Task: estimate the a collision-limit estimate on ωB97M(2)//PBE0-D3(BJ) with Lindemann falloff result for the gas-phase reaction CH3NC(CH3)NCH2 → CH3CNCH3 + CH2N (remark: not checked against measurements).
Answer: log10 of the upper limit to the rate constant in s⁻¹ at 300 °C in 100 Pa of N2 -9.4

Task: estimate the a collision-limit estimate on ωB97M-V//PBE0-D3(BJ) with Lindemann falloff result for the gas-phase reaction Ir(CH2CHCHCH2)Cp → Ir(CH2CHCHCH)Cp + H (remark: not checked against measurements).
Answer: log10 of the upper limit to the rate constant in s⁻¹ at 300 °C in 100 Pa of N2 -20.5

Task: estimate the transition-state theory on ωB97M-V//PBE0-D3(BJ) with Lindemann falloff result for the gas-phase reaction Cu(acac)2 → Cu(acac)(CH3) + CH3C(O)CHCO (acac: acetylacetonate) (remark: this method missed its lab check on main-group rates; the saddle lies below the separated products; a bond opens before this saddle, over an unknown barrier).
Answer: log10 of the upper limit to the rate constant in s⁻¹ at 300 °C in 100 Pa of N2 -6.8

Task: estimate the a collision-limit estimate on ωB97M-V//PBE0-D3(BJ) with Lindemann falloff result for the gas-phase reaction RuH2(PF3)4 → RuH2(PF3)3 + PF3 (remark: not checked against measurements).
Answer: log10 of the upper limit to the rate constant in s⁻¹ at 300 °C in 100 Pa of N2 2.5

Q: What does transition-state theory on CCSD(T)//PBE0-D3(BJ) with Lindemann falloff give for the gas-phase reaction Al(iPr-amd)(CH3)2 → Al(CH3)3 + CH3CH(CH3)NCNCH(CH3)CH3 (iPr-amd: N,N'-diisopropylacetamidinate) (remark: the same calculation in ωB97M-V missed its lab check on main-group rates; the saddle lies below the separated products; a bond opens before this saddle, over an unknown barrier)?
A: The log10 of the upper limit to the rate constant in s⁻¹ at 300 °C in 100 Pa of N2 is -9.6.

Task: estimate the a collision-limit estimate on ωB97M(2)//PBE0-D3(BJ) with Lindemann falloff result for the gas-phase reaction W((CH3)3CN)2(N(CH3)2)2 → W(CH3C(CH3)N)((CH3)3CN)(N(CH3)2)2 + CH3 (remark: not checked against measurements).
Answer: log10 of the upper limit to the rate constant in s⁻¹ at 300 °C in 100 Pa of N2 -8.5

Task: estimate the a collision-limit estimate on ωB97M(2)//PBE0-D3(BJ) with Lindemann falloff result for the gas-phase reaction Ru(CH2CHCHCH2)(PhEt) → Ru(PhEt) + CH2CHCHCH2 (PhEt: ethylbenzene) (remark: not checked against measurements; far from the other functionals; the products need a change of spin).
Answer: log10 of the upper limit to the rate constant in s⁻¹ at 300 °C in 100 Pa of N2 -15.6

Q: What does a collision-limit estimate on ωB97M(2)//PBE0-D3(BJ) with Lindemann falloff give for the gas-phase reaction Al(N(CH3)2)2(hfac) → Al(N(CH3)2)(hfac) + N(CH3)2 (hfac: hexafluoroacetylacetonate) (remark: not checked against measurements)?
A: The log10 of the upper limit to the rate constant in s⁻¹ at 300 °C in 100 Pa of N2 is -7.6.